First-principles data

When Sc2SbTe (space group P4/mmm) is calculated with OFR2, the atomic volume is 24.7 Å^3/atom.
We ran r2SCAN+D3(BJ) on Sb2N4Se3S (space group Cm) and found that its atomic volume is 24.7 Å^3/atom.